Q: What does r2SCAN+rVV10 give for wurtzite lanthanum nitride?
A: The ΔE (rock salt − this phase) is -46 meV per atom.

Task: estimate the DFT-r2SCAN result for orthorhombic H6 Hf1 Ni2 Ti1 (No. 38).
Answer: K_0 167 GPa

Task: estimate the r2SCAN+rVV10 result for cubic Ca6 O8 Zr1 (No. 225).
Answer: density 3.55 g/cm³, energy above the lowest-energy combination of other phases 24 meV per atom and cohesive energy 6.19 eV per atom

Task: estimate the DFT-r2SCAN result for alpha-molybdenum disilicide.
Answer: net magnetization 0.00 μB/atom

Task: estimate the r2SCAN+DMFT at 600 K with no U on the anions result for HfTi3O8 (P2/c) (double counting: following, bands: r2scan, kelvin: 600).
Answer: percentage of magnetic-ion-derived states at the poorer edge of the DMFT gap E_g, reported as 0 if E_g is zero or set by a wide band 0.00 %

Task: estimate the r2SCAN+rVV10 result for monoclinic tetraarsenic pentasulfide (No. 11).
Answer: density 3.37 g/cm³, energy above the lowest-energy combination of other phases 9 meV per atom and cohesive energy 3.22 eV per atom
In the lab, As4S5 (P21/m) shows a density of 3.385 g/cm³ (uzonite).

Q: What does derived from diffusion Monte Carlo on cohesion (with LDA's fixed nodes) and from the RPA on formation and cohesion (on r2SCAN's orbitals) give for orthorhombic arsenic pentaselenide (No. 43)?
A: The RPA underestimation of the cohesive energy is 0.11 eV per atom.

Q: What does derived from r2SCAN and from AFQMC on cohesion (with the RPA's size correction) give for trigonal Ag2 Ca1 Se2 (No. 164)?
A: The cohesive energy density (CED) by auxiliary-field QMC is 0.1508 eV/Å³.